Q: What does LDA (VWN) give for the (0001) surface of MoPd2 (space group R-3m) (6.7 Å thin film) (remark: doubtful: it includes the strain energy of another functional's geometry)?
A: The specific surface energy is 1.50 J/m².

Q: What does DFT-r2SCAN give for the (1 1 0) surface of Ba2As (space group Fm-3m) (13.6 Å thin film)?
A: The specific surface energy is 0.48 J/m².

Task: estimate the DFT-HSE06 result for the (10-10) surface of ScPd2Sn (space group P63/mmc) (11.6 Å thin film) (remark: doubtful: it includes the strain energy of another functional's geometry).
Answer: specific surface energy 1.56 J/m²

Q: What does MACE-MPA-0 (machine-learned potential) give for the (1 1 0) surface of CeHg (space group Pm-3m) (8.0 Å thin film)?
A: The specific surface energy is 0.66 J/m².

Q: What does DFT-HSE06 give for the (0 0 1) surface of Na4UO5 (space group I4/m) (9.2 Å thin film)?
A: The specific surface energy is 0.52 J/m².

Q: What does LDA+SOC give for the (100) surface of Pd2NiF8 (space group C2/m) (4.5 Å film) (remark: not the ground state; doubtful: it includes the strain energy of another functional's geometry)?
A: The specific surface energy is 0.88 J/m².

Task: estimate the r²SCAN+SOC result for the (1 1 0) surface of Sc5PdGa4 (space group P4/mmm) (9.4 Å thin film).
Answer: specific surface energy 1.29 J/m²

Task: estimate the DFT (LDA) result for the (11-20) surface of LaCu2P2 (space group P-3m1) (7.9 Å thin film) (remark: doubtful: it includes the strain energy of another functional's geometry).
Answer: specific surface energy 1.07 J/m²

Task: estimate the WC result for the (100) surface of Au4Ag5In (space group C2/m) (14.5 Å film) (remark: doubtful: it includes the strain energy of another functional's geometry).
Answer: specific surface energy 1.37 J/m²

Q: What does DFT-r2SCAN give for the (1 0 0) surface of Mg2Pd5Al (space group Pbam) (10.8 Å thin film)?
A: The specific surface energy is 1.62 J/m².

Q: What does r²SCAN+SOC give for the (1 0 0) surface of Pt4CuSn (space group C2/m) (8.8 Å thin film)?
A: The specific surface energy is 1.43 J/m².

Task: estimate the vdW-DF2 result for the (1 0 0) surface of CdHg2Se2Te (space group Cmc21) (19.8 Å thin film) (remark: doubtful: it includes the strain energy of another functional's geometry).
Answer: specific surface energy 0.21 J/m²

Task: estimate the MACE-MPA-0 (machine-learned potential) result for the (10-10) surface of PtNi2Al3 (space group P-3m1) (3.6 Å thin film).
Answer: specific surface energy 1.69 J/m²

Q: What does WC give for the (1 1 0) surface of NbRhAu (space group I4mm) (7.1 Å thin film) (remark: doubtful: it includes the strain energy of another functional's geometry)?
A: The specific surface energy is 1.74 J/m².

Q: What does DFT-HSE06 give for the (1 1 0) surface of Ru4Ir5 (space group I4/mmm) (11.4 Å thin film) (remark: doubtful: it includes the strain energy of another functional's geometry)?
A: The specific surface energy is 3.71 J/m².

Task: estimate the PET-OMat-S (machine-learned potential) result for the (100) surface of PtAuCuIn (space group I-4m2) (6.0 Å film).
Answer: specific surface energy 1.08 J/m²

Q: What does AM05 give for the (1 1 0) surface of L21 ScCu2Al (6.5 Å thin film)?
A: The specific surface energy is 1.84 J/m².

Task: estimate the DFT-r2SCAN result for the (3 1 1) surface of dicopper oxide (space group Pn-3m) (5.1 Å thin film).
Answer: specific surface energy 0.77 J/m²

Task: estimate the DFT (LDA) result for the (1 0 0) surface of Mg2HfO4 (space group C2/m) (15.8 Å thin film) (remark: doubtful: it includes the strain energy of another functional's geometry).
Answer: specific surface energy 0.87 J/m²

Task: estimate the DFT-HSE06 result for the (10-10) surface of Ru4Pt (space group P63/mmc) (7.0 Å film) (remark: doubtful: it includes the strain energy of another functional's geometry).
Answer: specific surface energy 2.82 J/m²

Task: estimate the DFT-r2SCAN result for the (101) surface of Sc5Ru4In (space group P4/mmm) (9.4 Å film).
Answer: specific surface energy 2.08 J/m²

Q: What does r²SCAN+SOC give for the (1 0 0) surface of VAu3 (space group P4/nmm) (4.7 Å thin film) (remark: doubtful: it includes the strain energy of another functional's geometry)?
A: The specific surface energy is 1.29 J/m².

Q: What does DFT-r2SCAN give for the (10-10) surface of Zr2NbCN2 (space group P-3m1) (11.1 Å thin film)?
A: The specific surface energy is 2.45 J/m².

Task: estimate the vdW-DF3-opt1 result for the (001) surface of CsF2 (space group I4/mmm) (10.7 Å film) (remark: doubtful: it includes the strain energy of another functional's geometry).
Answer: specific surface energy 0.31 J/m²